First-principles data

Crystal, Case, Theory, Remark, Result
polar orthorhombic (Pca21) Hf0.5Zr0.5O2 with La on 6.25% of the cation sites and compensating vacancies on 1.56% of the O sites, "clamped to the polar phase's (001) plane at -3% biaxial strain, in its own lowest orientation, one quasi-random Hf15Zr15La2O63 cell", HSE06 on r²SCAN+rVV10 geometries, not checked against measurements, calculated VBM–CBM gap (counting any defect levels) 5.1 eV
the gas-phase dissociative electron attachment e⁻ + Al(acac)2 → Al(acac)⁻ + acac, acac: acetylacetonato, ωB97M-V//ωB97X-D3(BJ), not checked against measurements, thermochemical threshold at 0 K 4.01 eV